Computed values

When Pb3HgSTe3 (No. 38) is calculated with PET-OMAD-S (machine-learned potential) (remark: without LO-TO splitting), the ω_max(Γ) is 200 cm^-1.
We ran r²SCAN on In2Al3As4Sb (Cm) (remark: without LO-TO splitting) and found that its ω_max(Γ) is 351 cm^-1.
We ran GGA-PBEsol on Sn2GeSi2 (No. 166) (-1.6% biaxial strain in the (0001) plane) (remark: without LO-TO splitting) and found that its ω_max(Γ) is 414 cm^-1.
We ran HSE on Sc2SiTe (R-3m) (remark: without LO-TO splitting) and found that its ω_max(Γ) is 318 cm^-1.
When LaIBr2 (No. 36) (+2% uniaxial strain along [100]) is calculated with optB88-vdW (remark: without LO-TO splitting), the ω_max(Γ) is 157 cm^-1.
When Ti2RhPtSi2 (P-6m2) is calculated with GGA-PBEsol (remark: without LO-TO splitting), the ω_max(Γ) is 352 cm^-1.
We ran PET-OMat-S (machine-learned potential) on Ta2AlC MAX phase (No. 194) (remark: without LO-TO splitting) and found that its ω_max(Γ) is 657 cm^-1.
When SnHfS2Se2 (No. 156) is calculated with r²SCAN+rVV10 (remark: without LO-TO splitting), the ω_max(Γ) is 335 cm^-1.
We ran r²SCAN on TiTa2Nb3 (No. 123) (remark: without LO-TO splitting) and found that its ω_max(Γ) is 209 cm^-1.
When Ca2CdNSb (No. 123) (on the lattice of Ca2ZnNSb) is calculated with GGA-PBEsol (remark: without LO-TO splitting), the ω_max(Γ) is 831 cm^-1.
We ran SevenNet-l3i5 (machine-learned potential) on SrAlSi2 (P-3m1) (remark: without LO-TO splitting) and found that its ω_max(Γ) is 312 cm^-1.
We ran r²SCAN on FrCsAg2Te2 (P-3m1) (remark: without LO-TO splitting) and found that its ω_max(Γ) is 126 cm^-1.
When SrMgSSe (No. 160) is calculated with r²SCAN (remark: without LO-TO splitting), the ω_max(Γ) is 267 cm^-1.
When Ra3BaO4 (No. 65) is calculated with HISS+SOC (remark: without LO-TO splitting), the ω_max(Γ) is 400 cm^-1.
We ran GGA-PBEsol on Sc3ZrAs2 (No. 115) (remark: without LO-TO splitting) and found that its ω_max(Γ) is 300 cm^-1.
We ran r²SCAN on CoB2 (No. 59) (remark: without LO-TO splitting) and found that its ω_max(Γ) is 759 cm^-1.
When CdSe (Fm-3m) is calculated with r²SCAN (remark: without LO-TO splitting), the ω_max(Γ) is 91 cm^-1. When CdSe (P63mc) is measured, the zone-centre TO phonon is 170 cm⁻¹.
We ran r²SCAN on tetragonal VIr (+5.4% shear strain between [110] and [001]) (remark: without LO-TO splitting) and found that its ω_max(Γ) is 257 cm^-1.
When Sc2In2S (R-3m) is calculated with SevenNet-l3i5 (machine-learned potential) (remark: without LO-TO splitting), the ω_max(Γ) is 393 cm^-1.
When Sc3CuGaAl2Ge2 (No. 38) is calculated with GGA-PBEsol (remark: without LO-TO splitting), the ω_max(Γ) is 341 cm^-1.
When MnAl (No. 221) (-1.6% biaxial strain in the (110) plane) is calculated with DFT-LDA (remark: without LO-TO splitting), the ω_max(Γ) is 386 cm^-1.
We ran rVV10 on SnWMoS6 (No. 8) (-1% uniaxial strain along [010]) (remark: without LO-TO splitting) and found that its ω_max(Γ) is 400 cm^-1.
We ran HSE on LaNiIn2Si (No. 44) (remark: without LO-TO splitting) and found that its ω_max(Γ) is 323 cm^-1.
When SnSeS4 (No. 10) is calculated with optB88-vdW (remark: without LO-TO splitting), the ω_max(Γ) is 326 cm^-1.